Simulation summary

Al₆Ag₅ (C2/m, monoclinic) was studied in HSE06, where its theoretical band gap equals 0.00 eV.

The (100) facet of In₂Au₃Pt (C2/m, monoclinic) (slab thickness = 19.0 Å) was studied in LDA, where its electron work function equals 4.64 eV.

The (010) surface of K2AuCoO4 (Amm2) (11.1 Å film) was studied in PBEsol, where its net magnetization equals 0.25 μB per atom.

Ca substituting for Zn in Cu2ZnSnS4 (I-42m) (1 in 4) was studied in PET-OMat-S (machine-learned potential), where its substitution energy equals -1.75 eV.

Mn_Ti in SnRh₂Ti (I4/mmm, tetragonal) (sublattice concentration 1/8) was studied in LDA (remark: doubtful: it includes the strain energy of another functional's geometry), where its substitution energy equals 1.96 eV.

A (10-11) film of LaCu2P2 (about 12 Å thick (on the ordered crystal's own axes)) was studied in HSE06, where its electron work function equals 4.27 eV.

Within r2SCAN+rVV10, AlGa₆La (P4/mmm, tetragonal) is found to have a near-Fermi-level density of states (DOS, window half-width ≈ 0.4 eV) of 0.317 states/eV per atom.

Within HSE06, Ga₃In₅Sb₈ (P1, triclinic) is found to have a theoretical E_LUMO − E_HOMO of 0.164 eV.

Mo₂NbVO₁₀ (P4mm, tetragonal) was studied in HISS, where its largest on-site spin moment equals 0.766 μB.

Within PBEsol, S_N (site 4 of 6) in W₄VTiN₆ (Pm, monoclinic) (sublattice concentration 1/12) is found to have a near-Fermi-level density of states (DOS, window half-width ≈ 0.4 eV) of 0.450 states/eV per atom.

Within r2SCAN, the (010) surface of Ga3Al2N2P3 (Cm) (5.3 Å film) is found to have a conduction band minimum below the vacuum level of 4.46 eV.

Within PBEsol, Al₂Zn₃Cu₄ (P-3m1, trigonal) (remark: without LO-TO splitting) is found to have a highest Γ-point phonon frequency of 291 cm-1.